Calculated properties

CdTe, biaxial ε∥ = +0.5%, (001) plane; LDA; electron band mass 0.05 m₀; vs lab value: unstrained CdTe (F-43m): electron mass 0.11 m_e (density-of-states)
Ba4S3O (Pm-3m); PBEsol; electron band mass 0.44 m₀
zinc-blende BAs, biaxial ε∥ = -1.2%, (001) plane; LDA; electron band mass 0.29 m₀
B2 KI; SCAN; electron band mass 0.30 m₀; vs lab value: KI (rock salt, Fm-3m): electron mass 0.54 m_e (polaron mass)
rock-salt BaS, biaxial ε∥ = +2%, (001) plane; GLLB-SC (remark: doubtful); electron band mass 0.47 m₀
NaNO2 (Imm2), +1% biaxial strain in the (010) plane; GLLB-SC; electron band mass 2.22 m₀
3C-SiC (F-43m), +2% uniaxial strain along [001]; GFN1-xTB (tight binding); electron band mass 0.43 m₀; vs lab value: unstrained SiC (zincblende, F-43m): electron mass 0.31 m_e
AgScSe2 (P-3m1), (0001) plane strained biaxially by +1.5%, remaining dimensions unchanged; rev-vdW-DF2; electron band mass 0.62 m₀
BAl2P2As (P3m1); WC; electron band mass 0.34 m₀
BN (F-43m), at 4 GPa; r²SCAN; electron band mass 0.37 m₀
ZrSiC2 (R3m), uniaxially strained by +2.25% along [0001], zero transverse strain; PBE; electron band mass 0.49 m₀
GaSrSiH (P3m1); PBEsol (remark: doubtful: the gap is so narrow that the bands may be inverted); electron band mass 0.29 m₀